## Ti3VNi2 (space group Pmma)
r²SCAN results
elastic constant (C44): 10.9 GPa
elastic constant (C55): 42.2 GPa
elastic constant (C66): 60.4 GPa

## I2Pb3Se2 (space group No. 12)
r2SCAN+rVV10 shifted to the HSE06 gap results
refractive index at long wavelengths: 3.05
electronic permittivity: 9.28
refractive index at 589 nm: 3.66
birefringence at long wavelengths: 0.246
birefringence at 589 nm: 0.595
onset of direct absorption at 1 per μm: 1.86 eV

## Ba2BeP2 (space group No. 72)
r2SCAN+rVV10 results
energy above hull: 0.0 meV/atom
cohesive energy: 4.17 eV/atom
density: 4.34 g/cm³

## Ca2Cu3Ga (space group P63/mmc)
r²SCAN results
plasma frequency: 3.64 eV
rms Fermi velocity: 4.40 ×10⁵ m/s
resistivity times mean free path: 19.0 ×10⁻¹⁶ Ω m²
lowest plasma frequency: 3.14 eV
highest plasma frequency: 4.47 eV
resistivity times mean free path along best axis: 13.1 ×10⁻¹⁶ Ω m²

## Ho2Mo2C3 (space group C2/m)
r²SCAN results
interband ε2 (3 eV): 13
interband ε2 (5 eV): 9.1

## Ca6In2O (space group Fm-3m)
r²SCAN results
states at the Fermi level per eV per atom of its element (Ca 3d): 0.36
states at the Fermi level per eV per atom of its element (In 5s): 0.010
states at the Fermi level per eV per atom of its element (In 5p): 1.00
states at the Fermi level per eV per atom of its element (O 2p): 0.006

## Ba5Bi2Sb (space group No. 55)
r2SCAN+rVV10 results
electrons per atom (filled shells, Sb 5s): 1.8
band centre from the Fermi level (filled shells, Sb 5s): -8.87 eV
electrons per atom (filled shells, Sb 5p): 4.9
band centre from the Fermi level (filled shells, Sb 5p): -2.11 eV

## In5MgSr6 (space group No. 71)
r²SCAN results
mean Bader charge (Sr): 1.26 e
mean Bader charge (Mg): -0.43 e
mean Bader charge (In): -1.42 e

## Cl6K2RbSb (space group No. 146)
r2SCAN+rVV10 shifted to the HSE06 gap results
refractive index at long wavelengths: 1.74
electronic permittivity: 3.04
refractive index at 589 nm: 1.80
birefringence at long wavelengths: 0.019
birefringence at 589 nm: 0.021
Abbe number: 19

## NbW4Mo3 (space group Pmmm)
r²SCAN results
mean interband ε2 from 800 to 2500 nm: 29

## CH6Br3CaN3 (space group No. 62)
r2SCAN+rVV10 results
computed least direct gap: 5.05 eV

## VRhPt14 (space group P4/mmm)
r²SCAN results
states at Fermi level with spin-orbit coupling: 1.29 per eV per atom
cohesive energy with spin-orbit coupling: 5.27 eV/atom